Calculated properties

gas-phase ion-pair formation e⁻ + FeCp(CO)2 → FeCp(CO)⁻ + CO⁺ + e⁻ by PBE0-D3(BJ)//ωB97X-D3(BJ) (remark: not checked against measurements) -> thermochemical threshold energy at 0 K 14.75 eV
subsurface interstitial F under the Si-terminated TaSi2(10-12) surface, 1.0 F atoms/nm², most stable site 2.15 to 4.3 Å deep by rev-vdW-DF2 (remark: a host atom moved far off its site) -> largest displacement of a host atom 1.22 Å, strain energy of the host lattice 1.76 eV
gas-phase dissociative ionization e⁻ + MgCpH → MgH⁺ + Cp + 2 e⁻ by CCSD(T)//ωB97X-D3(BJ) (remark: not checked against measurements) -> thermochemical threshold energy at 0 K 10.66 eV
OH-covered Cu2O(100) (5.6 bridging OH per nm²), a model for native Cu oxide, reaction O-H* + AlMe3 → O-AlMe2* + CH4 (AlMe3 = trimethylaluminium), A = 1.43 nm² per cell by rev-vdW-DF2//r2SCAN+rVV10 (remark: r2SCAN+rVV10 missed its lab check on barriers) -> activation barrier (from the adsorbed state) 0.45 eV, transition-state energy (relative to the separated reactants) -0.70 eV
clean (110) facet of Mo, (cyclopentadienyl)trimethoxohafnium adsorbed, A = 1.12 nm² per cell by transition-state theory on optB88-vdW//r2SCAN+rVV10 (remark: not checked against measurements) -> Arrhenius activation energy of molecular desorption (250 °C) 2.93 eV, log10 of the rate constant of molecular desorption in s⁻¹ (150 °C) -11.9, log10 of the rate constant of molecular desorption in s⁻¹ (250 °C) -5.2, log10 of the rate constant of molecular desorption in s⁻¹ (350 °C) -0.7, log10 of the rate constant of molecular desorption in s⁻¹ (450 °C) 2.6
F on O's site in amorphous In-Ga-Zn oxide (In:Ga:Zn = 3:2:1), at an O site originally bonded to Ga at 1.85 Å, Ga at 1.88 Å, In at 2.20 Å by DFT-HSE06 (remark: a learned potential made the glass; not checked against measurements; one site in one model) -> transition level below conduction band (+1/-1) -1.13 eV
Cu in Fm-3m, Al-Si pair (Al on Cu's site and Si on Cu's site), 108-site supercell by DFT-r2SCAN (remark: this method missed its lab check on indium's pairs in Cu and Ag; may not be converged with the k-mesh) -> binding energy (of the most stable configuration found, positive if they attract) -0.002 eV
gas-phase reaction Mo(NtBu)2Et2 → Mo(NtBu)2Et + Et by a collision-limit estimate on ωB97M(2)//PBE0-D3(BJ) (remark: not checked against measurements) -> log10 of an upper bound on the high-pressure rate constant in s⁻¹ (200 °C) -9.3, log10 of an upper bound on the high-pressure rate constant in s⁻¹ (300 °C) -4.1, log10 of an upper bound on the high-pressure rate constant in s⁻¹ (400 °C) -0.5
NF3 adsorbed on bare α-quartz SiO2(0001), closed by siloxane bridges, coverage 0.70 per nm², intact by r2SCAN+rVV10 -> shortest nonbonded distance from adsorbate F to surface Si 3.31 Å, largest change in F-N bond length on adsorption 0.004 Å
clean (-111)-oriented monoclinic ZrO2 surface, surface O atom (bonded to 2 Zr, and to Si of the adsorbate; 0.1 Å above the adsorbate-free surface's top heavy atom) beside reacted Si2H6 (split into SiH3 (on O) and SiH3 (on Zr)), adsorbate coverage of 0.75 per nm² by PBEsol ΔSCF on r2SCAN+rVV10 geometries (remark: its lab check passed, but had no case like this; other products may be lower) -> core-level O 1s binding energy (from the vacuum level of the adsorbate-free surface, calibrated to one measured line) 536.10 eV, core-level O 1s binding-energy shift (relative to the substrate's own line) 0.77 eV
InGaZnO4 quenched into the amorphous state at 270 K ps⁻¹, Ga atom (bonded to 4 O at 1.83 to 1.89 Å), quenched, defect-free, sample ID 1 by LAK on r2SCAN geometries (remark: such values missed their lab check; a learned potential made the glass; the sign means little, as η is near 1) -> quadrupole coupling C_Q of ⁷¹Ga 12.9 MHz
the Ti vacancy on Si/Ti-terminated FeB-type TiSi(001), ideal cut, lowest-energy termination by DFT-r2SCAN (remark: this method missed its lab check on pure metals' adatoms; may include the magnetism of the slab's underside; uses lower magnetic states in which it wasn't relaxed; this ideal face wouldn't be stable in equilibrium) -> migration barrier (along [010]) 1.81 eV, activation energy of diffusion, formation plus migration (along [010], stoichiometric crystal at 300 °C) 2.68 eV
ruthenium aluminide in Pm-3m, [1-11]-oriented step edge on the (110) face, unreconstructed, monatomic step, from vicinal (3 2 -1), terrace width 6.1 Å by DFT-PBEsol (remark: such dipoles came out smaller than the few measured ones) -> step dipole moment per period (positive if it lowers the work function) 0.102 D
oxidative addition reaction RhCl(PF3)2 + H2O → RhH(OH)Cl(PF3)2 in the gas phase by PW6B95-D3(BJ)//ωB97X-D3(BJ) (remark: the same calculation in ωB97M-V missed its lab check on activation energies) -> activation enthalpy at 298 K (from separated reactants, singlet path) 73.3 kJ/mol
tungsten carbide in P-6m2, WC prototype, fully relaxed shear in the (0001)[1-100] slip system by DFT-r2SCAN -> distance between the W-C neighbours that the load stretches most (at 14% shear strain) 2.434 Å, distance between the W-C neighbours that the load stretches most (at 15.6% shear strain) 2.483 Å, distance between the W-C neighbours that the load stretches most (at 17.5% shear strain) 2.551 Å, distance between the W-C neighbours that the load stretches most (at 21% shear strain) 2.670 Å
Ru(CH3C(CH)C(CH2)CH3)(CO)3 adsorbed on Ru(0001) by rev-vdW-DF2 -> net Bader charge on the adsorbate -0.98 e, work function change on adsorption (one adsorbate per 1.59 nm²) -0.27 eV, highest harmonic wavenumber of the adsorbate 3063 cm-1